{"formula": "BaBAsS4", "sg": "#62", "xc": "r²SCAN+rVV10 shifted to the HSE06 gap", "n(0)": 2.32, "clamped-ion dielectric permittivity ε(∞)": 5.38, "real refractive index (589 nm)": 2.45, "Δn (long-wavelength limit)": 0.344, "589 nm birefringence": 0.445, "V-number": 13}
{"formula": "double perovskite Sr2YIrO6", "sg": "#14", "xc": "HSE06 hybrid DFT", "largest principal hole effective mass [m_e]": 9.0, "valence band DOS mass [m_e]": 6.9, "valence-band effective DOS at 300 K [cm⁻³]": 4.5e+20}
{"formula": "ScAu2", "sg": "#139", "xc": "r2SCAN meta-GGA", "calculated electronic band gap [eV]": 0.00}
{"formula": "OsC6N4H8Cl4", "sg": "P-1", "xc": "r²SCAN+rVV10 shifted to the HSE06 gap", "n(0)": 1.96, "clamped-ion dielectric permittivity ε(∞)": 3.83, "real refractive index (589 nm)": 2.10, "Δn (long-wavelength limit)": 0.193, "589 nm birefringence": 0.308, "E_onset (direct absorption, α = 1/μm) [eV]": 1.85}
{"formula": "Cu3Au5", "sg": "#123", "xc": "r2SCAN meta-GGA", "average Bader charge of Cu [e]": 0.38, "average Bader charge of Au [e]": -0.23}
{"formula": "ZrRhAu2", "sg": "#119", "xc": "r2SCAN meta-GGA", "average Bader volume of Zr [Å³]": 12.5, "average Bader volume of Rh [Å³]": 17.3, "average Bader volume of Au [Å³]": 19.1}
{"formula": "La2ScAlO", "sg": "#123", "xc": "r2SCAN meta-GGA", "elastic constant C11 [GPa]": 137, "elastic constant C12 [GPa]": 7.2, "elastic constant C13 [GPa]": 62.7, "elastic constant C33 [GPa]": 133, "elastic constant C44 [GPa]": 49.8, "elastic constant C66 [GPa]": 15.7}
{"formula": "Na6HgCl8", "sg": "#225", "xc": "r2SCAN meta-GGA", "energy above the ground-state hull [meV per atom]": 3, "cohesion energy [eV atom⁻¹]": 2.99, "mass density [g cm⁻³]": 2.92, "energy of formation including the spin-orbit interaction [eV atom⁻¹]": -1.832}
{"formula": "CaSc2VO6", "sg": "#1", "xc": "r²SCAN+U", "number of 3d electrons per scandium atom in filled states": 1.2, "mean energy of the filled scandium 3d states measured from the valence band edge [eV]": -3.76, "number of 3d electrons per vanadium atom in filled states": 2.9, "mean energy of the filled vanadium 3d states measured from the valence band edge [eV]": -3.45, "number of 2p electrons per oxygen atom in filled states": 5.0, "mean energy of the filled oxygen 2p states measured from the valence band edge [eV]": -3.27}
{"formula": "Ca2HfMoO6", "sg": "#14", "xc": "HSE06 hybrid DFT", "maximum absolute site-projected moment within Mo spheres [μ_B]": 1.08}
{"formula": "CaGaNpCl6", "sg": "P-31c", "xc": "r²SCAN+U", "average Bader volume of Ca [Å³]": 13.2, "average Bader volume of Ga [Å³]": 25.6, "average Bader volume of Np [Å³]": 21.5, "average Bader volume of Cl [Å³]": 35.7}
{"formula": "TaW2", "sg": "#164", "xc": "r2SCAN meta-GGA", "mean atomic volume [Å³ per atom]": 16.5}